When oxygen interstitial (O_i) in amorphous In-Ga oxide with In:Ga = 1:1 (at a site where it rests at charge 0 as a peroxide ion, with O bonded to In at 2.17 Å, In at 2.19 Å, and O bonded to Ga at 1.96 Å, Ga at 2.20 Å, In at 2.29 Å) is calculated with r²SCAN (remark: a learned potential made the glass; not checked against measurements, and a related check on crystals missed; a single hole may be bound too weakly; one site in one model; includes a lasting rearrangement of the glass), the double acceptor level (2-/-) above E_v is 0.53 eV.
When calcium at the yttrium position (CaY) in orthorhombic YF₃ is calculated with DD-RSH-CAM (remark: a lower state may be missing; a charge may not be stable; the host's gap may be too wide; this method missed its lab check), the donor level (0/+) above E_v is 3.16 eV, the donor level (0/+) below E_c is 10.36 eV, the acceptor level (-/0) above E_v is 3.23 eV and the acceptor level (-/0) below E_c is 10.29 eV.
We ran rev-vdW-DF2 on substitutional Ni on the W site with an adjacent H adatom in freestanding single-layer 2H-WS₂ (remark: such values missed their lab check) and found that its double acceptor level (2-/-) above E_v is 2.49 eV, its double acceptor level (2-/-) below E_c is -0.62 eV and its position of the -1/-2 defect transition level relative to E_vac is -3.44 eV.
When lithium at the aluminum position (LiAl) in ordered AlSb₀.₅As₀.₅ in P-4m2, tetragonal (an ordered alloy) is calculated with DD-RSH-CAM (remark: spin-orbit coupling matters here, and is left out), the acceptor level (-/0) above E_v is 0.46 eV, the acceptor level (-/0) below E_c is 0.96 eV, the double acceptor level (2-/-) above E_v is 0.77 eV and the double acceptor level (2-/-) below E_c is 0.65 eV.
We ran DD-RSH-CAM on hafnium at the lead position (HfPb) in PbZrO₃ in Pbam, orthorhombic (on the 4g site with 4 O neighbours at a mean 2.50 Å) (remark: not converged with the cell's size; spin-orbit coupling matters here, and is left out; less sure for a partly filled d or f shell) and found that its transition level (-/2+) above E_v is 3.58 eV and its transition level (-/2+) below E_c is 0.84 eV.
When an aluminum–hydrogen defect pair (Al_Zn–Hᵢ) in ZnTe (in its lowest form at each charge) is calculated with HSE (remark: the pair may not be bound; not checked against measurements), the transition level (0/2+) above E_v is 0.49 eV, the dε(+2/0)/dP, referenced to the VBM is -75 meV/GPa and the d[E_C − ε(+2/0)]/dP is 184 meV/GPa.
When selenium at the oxygen position (SeO) in zircon-type ZrSiO₄ is calculated with G₀W₀@r2SCAN + r2SCAN relaxation energies (remark: an unsure finite-size correction; the host's gap may be too narrow; not converged with the cell's size; not checked against measurements), the transition level (3+/4+) above E_v is 2.31 eV.
When a platinum–antimony defect pair (PtSi–SbSi) in Si (net spin 1 μB at charge 0 and 0 μB at charge -1) is calculated with r²SCAN (remark: the spin is unsure; this method missed its lab check), the acceptor level (-/0) above E_v is 0.73 eV and the acceptor level (-/0) below E_c is 0.04 eV.
We ran HSE on Ir on Zn's site in wurtzite ZnO in P63mc (net spin 1 μB at charge +2 and 2 μB at charge +1) and found that its double donor level (+/2+) above E_v is 1.51 eV and its double donor level (+/2+) below E_c is 1.03 eV.
We ran DD-r2SCAN on a nitrogen–vacancy defect pair (NO–VO) in β-Ga₂O₃ in C2/m, monoclinic (on the O site with 4 Ga neighbours at a mean 2.01 Å and the O site with 3 Ga neighbours at a mean 1.87 Å, net spin 1 μB at charge +2 and 0 μB at charge +1, in a metastable form at charge +1) and found that its double donor level (+/2+) above E_v is 3.12 eV and its double donor level (+/2+) below E_c is 2.42 eV.
We ran r2SCAN+rVV10 with HSE06 band edges on lithium at the antimony position (LiSb) in stibnite (Sb₂S₃) (on the 4c site with 6 S neighbours at a mean 2.84 Å) (remark: a lower state may be missing) and found that its transition level (2-/0) above E_v is 0.52 eV and its transition level (2-/0) below E_c is 1.31 eV.
We ran HSE06 on r2SCAN geometries on interstitially incorporated Sb in amorphous Si₃N₄ (mean over cells' lowest sites) (remark: not checked against measurements; a learned potential made the glass; charge or spin leaves the guest in some cells; the guest binds to a flaw of the glass in some cells) and found that its donor level (0/+) above E_v is 2.28 eV.